Simulation summary

Li2MnCl4 (space group I-4) by DFT (PBEsol) (remark: doubtful) → hole mass (harmonic mean over directions) 2.722 m_e
ordered Co3Al0.5Ga0.5 (space group P4/mmm), +1.5% biaxial strain parallel to (110), zero out-of-plane strain by DFT (PBEsol) → mean distance to the nearest neighbour 2.490 Å, shortest distance from Ga to its first shell of neighbours 2.489 Å, longest distance from Ga to its first shell of neighbours 2.596 Å